Q: What does r2SCAN give for the (10-10) face of tungsten mononitride (WN) (P63/mmc)?
A: The E_surf is 1.07 J m-2.

Q: What does PBEsol give for a (011)-oriented Hf3Ir2CuInSb2 surface (Imm2) (remark: may be polar)?
A: The E_surf is 1.96 J m-2.

Q: What does r2SCAN give for a (112)-oriented ThPd4Pt8 surface (I4/mmm)?
A: The E_surf is 1.47 J m-2.

Q: What does r2SCAN give for the (100) surface of spinel MgIn2O4 (Fd-3m) (remark: may be polar)?
A: The E_surf is 1.75 J m-2.

Task: estimate the r2SCAN result for a (110)-oriented B37N35 surface (Cm) (remark: may be polar).
Answer: E_surf 4.17 J m-2

Task: estimate the r2SCAN+rVV10 result for a (010)-oriented Pt3CuAg5 surface (Cmcm).
Answer: E_surf 1.51 J m-2

Task: estimate the r2SCAN result for the (110) surface of MgZnGaBr7 (Cc) (remark: perhaps lowered by a distortion).
Answer: E_surf 0.13 J m-2

Q: What does r2SCAN give for a (10-11)-oriented BaCa7Mn15BeP16 surface (P3m1)?
A: The E_surf is 0.64 J m-2.

Task: estimate the r2SCAN+rVV10 result for a (10-10)-oriented Mg3BSb3 surface (P63/m).
Answer: E_surf 0.38 J m-2

Task: estimate the r2SCAN+rVV10 result for a (130)-oriented BaHgSe2 surface (Cmc21).
Answer: E_surf 0.44 J m-2

Task: estimate the PBEsol result for a (21-30)-oriented CaRh3Zn2 surface (P6/mmm).
Answer: E_surf 1.68 J m-2

Task: estimate the r2SCAN result for a (10-11)-oriented Na3Sc8Zr3S16 surface (P63/mmc) (remark: perhaps lowered by a distortion).
Answer: E_surf 0.80 J m-2

Task: estimate the r2SCAN result for the (01-12) surface of Bi6Sc5IrTe6O36 (P321) (remark: may be polar).
Answer: E_surf 0.93 J m-2

Task: estimate the PBEsol result for a (10-11)-oriented AuMoN2 surface (P63/mmc).
Answer: E_surf 2.04 J m-2

Q: What does r2SCAN give for a (102)-oriented Ti2TaO5N surface (I41md)?
A: The E_surf is 0.91 J m-2.

Task: estimate the r2SCAN+rVV10 result for a (01-18)-oriented ZnAlAsSe surface (R3m).
Answer: E_surf 0.78 J m-2

Task: estimate the r2SCAN+rVV10 result for a (010)-oriented Cs5RbPtTe2 surface (Pm).
Answer: E_surf 0.29 J m-2

Q: What does r2SCAN give for a (100)-oriented Sr2NiNbO6 surface (I4/m)?
A: The E_surf is 1.30 J m-2.

Q: What does r2SCAN+rVV10 give for the (100) face of tin disulfide (SnS2) (I-42d)?
A: The E_surf is 0.33 J m-2.

Q: What does r2SCAN give for the (001) surface of ScNb4Ge3 (I4/mcm)?
A: The E_surf is 1.65 J m-2.

Task: estimate the r2SCAN+rVV10 result for a (10-14)-oriented Sr4Cd2As2Se3 surface (P63/mmc) (remark: perhaps lowered by a distortion).
Answer: E_surf 0.81 J m-2

Task: estimate the r2SCAN result for a (001)-oriented Lu2MgZrN4 surface (I4/mmm).
Answer: E_surf 1.32 J m-2

Q: What does r2SCAN+rVV10 give for a (041)-oriented SbC2N2F5 surface (Cmcm)?
A: The E_surf is 0.17 J m-2.

Q: What does r2SCAN+rVV10 give for a (310)-oriented Cd3BeTe4 surface (P-43m) (remark: perhaps lowered by a distortion)?
A: The E_surf is 0.50 J m-2.

Q: What does r2SCAN give for a (111)-oriented SrY2Ge4O12 surface (P4/nbm)?
A: The E_surf is 1.14 J m-2.

Q: What does r2SCAN+rVV10 give for the (201) face of tin sesquiselenide (Sn2Se3) (C2/m)?
A: The E_surf is 0.22 J m-2.

Task: estimate the r2SCAN+rVV10 result for the (02-21) surface of KBa4Sr3Bi3Te3 (R3).
Answer: E_surf 0.57 J m-2

Task: estimate the r2SCAN result for the (01-12) surface of Sr3Ge2Te6 (R-3c) (remark: may be polar).
Answer: E_surf 0.33 J m-2

Q: What does r2SCAN+rVV10 give for a (100)-oriented LaWB4 surface (Pbam)?
A: The E_surf is 2.48 J m-2.

Task: estimate the r2SCAN+rVV10 result for a (10-1)-oriented Pa3BrO8 surface (C2/m).
Answer: E_surf 0.72 J m-2

Task: estimate the r2SCAN result for a (010)-oriented Ru2PtGa3 surface (Cmmm).
Answer: E_surf 1.77 J m-2

Q: What does r2SCAN+rVV10 give for the (112) surface of Pd4Pt2Au3Bi (P4mm)?
A: The E_surf is 1.63 J m-2.